At the HSE06+SOC level, InGa₅As₄ in R3m, no. 160 shows an undoped electrical conductivity over relaxation time along the a axis at room temperature of 300 ×10¹⁸ per Ω m s, an undoped electrical conductivity over relaxation time along the a axis at 600 K of 300 ×10¹⁸ per Ω m s, an undoped electrical conductivity over relaxation time along the a axis at 900 K of 300 ×10¹⁸ per Ω m s, an undoped conductivity σ along lattice vector c divided by scattering time τ at room temperature of 11 ×10¹⁸ per Ω m s, an undoped conductivity σ along lattice vector c divided by scattering time τ at 600 K of 12 ×10¹⁸ per Ω m s and an undoped conductivity σ along lattice vector c divided by scattering time τ at 900 K of 13 ×10¹⁸ per Ω m s.
At the r2SCAN level, CuPt-ordered GaAlAs₂ in R3m, no. 160 (remark: signs depend on the cell's orientation) shows an electronic contribution to the Pockels coefficient r22 of 2.16 pm/V, an electronic contribution to the Pockels coefficient r33 of -2.29 pm/V, an electronic contribution to the Pockels coefficient r13 of 1.44 pm/V and an electronic contribution to the Pockels coefficient r51 of 1.47 pm/V.